First-principles data

a-Si-Mg-O-N (cation ratio Si:Mg = 91:9, N/(N+O) = 0.82) / r2SCAN+rVV10 (remark: a learned potential made the glass; this method failed its lab check; its conductivities tend to be low) / Allen-Feldman thermal conductivity (100 K): 0.488 W/(m K) / Allen-Feldman thermal conductivity (150 K): 0.788 W/(m K) / Allen-Feldman thermal conductivity (200 K): 1.02 W/(m K) / Allen-Feldman thermal conductivity (250 K): 1.19 W/(m K) / Allen-Feldman thermal conductivity (400 K): 1.50 W/(m K) / Allen-Feldman thermal conductivity (500 K): 1.60 W/(m K)